{"formula": "initially bare m-HfO2(-111) at an oxygen replacement density of 6.9 nm⁻², with 2 Br taking the place of each O", "case": "A = 1.31 nm² per surface cell", "xc": "r²SCAN+rVV10", "remark": "a rebuilt layer, which a real surface needn't reach; from a provisional projection", "mean ICOHP per intact Hf–O back bond in the modified surface, surface Hf carrying 2 added Br [eV]": -4.72}